Simulation summary

DFT-LDA gives TiW2NbO8 in Cmm2 a mean density of states in a window of roughly ±0.4 eV centred on E_F of 0.353 states/eV per atom.

HSE predicts that HfAsO₄F in C2/m, No. 12 has a calculated largest eigenvalue gap in the neighborhood of the Fermi level of 6.840 eV and a calculated HOMO-LUMO gap of 6.840 eV.